First-principles data

According to ωB97X-D3(BJ), gaseous Ru(Me-amd)⁻ (quintet, anion of: (N,N'-dimethylacetamidinato)ruthenium) has a net Hirshfeld charge on the Ru atom of -0.45 e, a Hirshfeld charge on the N,N'-dimethylacetamidinato ligand of -0.55 e, a Hirshfeld ρ_s(Ru) of 3.78 and a Hirshfeld spin population on the N,N'-dimethylacetamidinato ligand of 0.22.

According to transition-state theory on rev-vdW-DF2//r²SCAN+rVV10, the reaction [C5H7O2]* + HfCp2Cl2 → Cl* + [C5H7O2]Hf(C5H5)2Cl* (HfCp2Cl2 = dichlorobis(cyclopentadienyl)hafnium) at a full inhibitor layer of acetylacetone (enol) (bound by Hacac + OH* → C5H7O2* + H2O; 3.3 per nm²), less one molecule per cell, on amorphous HfO2 with 6.7 OH/nm² (lateral cell area 1.19 nm², under 10 Pa of gas) (remark: not checked against measurements; one patch of a glass that a learned potential made; with estimated vibrations) has an E_a(from adsorbed state, 250 °C) in the Arrhenius rate law of 1.16 eV, a base-10 logarithm of the unimolecular rate constant from the adsorbed state in s⁻¹ at 250 °C of 2.2, a log10 of the reverse rate constant in s⁻¹ at 250 °C of 8.2 and a log10(r_fwd / s⁻¹) per site at 250 °C, reverse reaction neglected of -6.8.

At the HSE level, F on Si's site in diamond cubic Si (space group Fd-3m) (charge +1, F relaxed off the site) (remark: from a small supercell, whose images affect the defect strongly; rough, as it relaxed to another structure than r2SCAN's; that move may be an artifact of one k-point; rough, as its distortion may be an artifact of one k-point) shows a d(F–Si) for the nearest Si atom among the neighbours of F and of its original site of 1.66 Å, a 2nd shortest F–Si distance, counting neighbors of F and of its unrelaxed position of 2.82 Å and an interatomic distance between F and the 3rd through 4th nearest of the silicon atoms neighboring it or its unrelaxed position of 2.93 Å.

According to r²SCAN, a Ga atom (bonded to 4 O; 3.04 Å from the defect) at interstitial H (charge -1; as H on metal; nearest metals Ga at 1.6 Å, In at 2.3 Å, Zn at 2.7 Å, Ga at 3.0 Å and Ga at 3.0 Å) in a-InGaZnO4 (low density, 4.75 g/cc) (remark: not checked against measurements; a learned potential made the glass; usually not the lowest form at this charge; includes a lasting rearrangement of the glass; without the cell's charged background, about 0.2 eV higher per unit of positive charge; with the core hole its sign may differ) has an initial-state gallium 1s core-electron binding energy minus its mean value in the film without defects of -0.39 eV and an initial-state Ga 1s core-level shift (CLS) from the same atom's binding energy in the pristine structure of 0.07 eV.